Calculated properties

According to RPBE on rescaled r2SCAN geometries, a suspended (100)-oriented film, 1.34 nm in thickness, of TaC (#225) (6-layer slab) (remark: this method missed its lab check on elements' work functions) has a Φ of 3.48 eV.
According to r2SCAN, an O atom (bonded to 1 In and 2 Ga; 3.22 Å from the defect) at interstitial H (charge -1; as a hydroxyl; nearest metals Ga at 2.5 Å, Ga at 2.6 Å, In at 2.7 Å, In at 3.2 Å and Ga at 3.2 Å) in amorphous InGaO_x (In/Ga = 1/2) (remark: such values missed their lab check; a learned potential made the glass; metals trap two of the electrons, and in HSE06 such forms are almost never as stable as charge +1) has a NQCC C_Q for ¹⁷O of 4.87 MHz and an EFG asymmetry parameter η of 0.89.
At the r2SCAN level, InSb:Zn (F-43m, N_Zn = 4.5×10²⁰ cm⁻³, 3.12% of In sites) (periodically arranged neutral impurities, cell dimensions from r2SCAN+rVV10 for the undoped crystal, no spin-orbit interaction) (remark: not checked against measurements) shows an E$_V$ − E$_F$ of 0.196 eV and a CBM position above E$_F$ of 0.311 eV.
At the r2SCAN on r2SCAN+rVV10 geometries level, a C atom (in C5H5Ni; bonded to H, 2 C and Ni; one of 5 alike) of the adsorbed product of the step Si-H* + NiCp2 → Si-Ni(C5H5)* + CpH on dimerized Si(100) (2×1) with a monolayer of H, one on each dimer atom (surface concentration Γ = 0.85 nm⁻²) (remark: the product may have lower forms; less sure, as electrons probably drifted into a level that the hole pulls down) shows a net Bader charge of the core-ionized carbon atom, core-hole charge included of -1.21 e and a number of electrons gained by the adsorbate on core-hole formation from Bader analysis, which overestimates the charge transfer of 0.49.
At the binary-encounter-Bethe (BEB) theory on G0W0 levels//ωB97X-D3(BJ) level, gaseous SnF2Br (name: bromodifluorotin) (remark: not checked against measurements) shows an electron energy E$_{max}$ at peak ionization cross section of 78 eV.
According to ωB97M-V/SMD//B3LYP-D4, the transition state in the aqueous oxidation of the Ge-Ge bond of Ge(GeH3)2(OH)-GeH3 (a cluster model of germanium) by peracetic acid (3 further explicit waters, etchant at 1 mol/L, one-step oxidation; at this point: 2 Ge-O bonds form, Ge-Ge breaks, O-O breaks and H transfer) has a Ge-Ge WBO (bond to leaving group) of 0.75, an IAO atomic charge at the Ge centre of 0.53 e, a q$_{IAO}$(leaving Ge) of 0.32 e and a WBI(Ge–O, forming) of 0.36.
At the r2SCAN level, the 14 O atoms (those within 4 Å of the defect) at an O vacancy (charge +2; the missing O was bonded to 1 In and 3 Zn; nearest metals Zn at 2.1 Å, Zn at 2.1 Å, In at 2.5 Å, Zn at 2.8 Å and In at 3.3 Å) in amorphous In-Zn oxide (In:Zn = 1:3) (remark: not checked against measurements; a learned potential made the glass; without the cell's charged background, about 0.2 eV higher per unit of positive charge) shows an average defect-induced change in the initial-state O 1s binding energy of the same atoms of 0.10 eV.
At the r2SCAN on r2SCAN+rVV10 geometries level, the 7-cation-layer α-Al$_2$O$_3$(0001) slab (corundum, R$\bar{3}$c) in vacuum (surface-doped with 1 La for Al per 78 Å² cell (outermost cation layer), 2×2, clean, cell for indices 4.8 × 4.8 × 13.0 Å) (remark: not checked against measurements) shows a solution energy (taking up hexagonal La2O3 and giving off corundum) of -0.203 eV per La and a change in vacuum-level offset upon doping (face nearer the dopants minus far face) of -1.43 eV.
According to ωB97M-V/C-PCM//B3LYP-D4, the aqueous cleavage of the Si-Ge bond of Si(GeH3)(OH)2-GeH3 (a cluster model of SiGe) by water (no further explicit waters, etchant at 1 mol/L, an alternative to the lowest path found, direct path with no adduct) (remark: this method missed its lab check; ωB97M-V's barriers for Ge and SiGe are far above those from measured etch rates) has a Gibbs free energy of activation ΔG‡ at 25 °C for the greatest climb from the reactants or any previously reached minimum of 131.2 kJ mol⁻¹.
At the DD-PBE0 on HSE06 geometries level, the (Ca$_\text{Ga}$–V$_\text{O}$) defect complex in β-Ga$_2$O$_3$ (#12) (charge +3, spin 1, on the Ga site with 4 O at a mean 1.84 Å and the O site with 3 Ga at a mean 1.91 Å, about C1 symmetry, nucleus: Ga with 4 O at 1.81 to 1.91 Å, 1.91 Å from the atom with the most spin, mean of 2 alike) shows a ⁶⁹Ga quadrupole coupling constant of 32.3 MHz and an atomic spin population (Voronoi partitioning) of -0.007 electrons.
According to r2SCAN, C segregated to the Σ17 (530)[001] symmetrical tilt grain boundary in body-centered cubic W (at interstitial sites, 1.14 atoms nm⁻² of solute) has a d$_{min}$(C-W) of 2.16 angstrom, a q$_{Bader}$(C solute) of -1.55 e and an additional expansion perpendicular to the boundary plane vs. the clean boundary of 0.01 angstrom.
According to HSE06 ΔSCF on r2SCAN geometries, an In atom (neighbours O at 2.09, 2.14, 2.18, 2.19, 2.20 and 2.39 Å; nearest metal Zn at 2.95 Å) in amorphous In-Ga-Zn oxide (In:Ga:Zn = 2:1:3) (defect-free, quenched sample 5) (remark: not checked against measurements; a learned potential made the glass) has an E$_B$(In 3d) − ⟨E$_B$(In 3d, defect-free film)⟩ of -0.03 eV.